Within r²SCAN+rVV10, CsYSCl2 [P4/mmm] is found to have a crystallographic density Dx of 3.58 g/cm3, a formation energy ΔEcp relative to the most competing phases of 110 meV per atom and a cohesive energy per atom of 4.57 eV/atom. NaCu₂VO₄ [I4̄2m] was studied in hybrid DFT (HSE06), where its computed VBM–CBM gap equals 2.18 eV. ordered ReSe₁.₅S₀.₅ [P1̄] (gap: HSE06, wavelength: 589, thickness: 500) was studied in r²SCAN+rVV10 with independent particles and HSE06's gap, where its high-frequency dielectric constant ε∞ in the independent-particle approximation equals 11.88. LaAuGa [I41md] was studied in DFT (r2SCAN), where its magnetic moment equals 0.00 μB per atom.